We ran r2SCAN+D4 on (SO2)(Cl2)2 in Fdd2 and found that its calculated energy gap is 2.62 eV.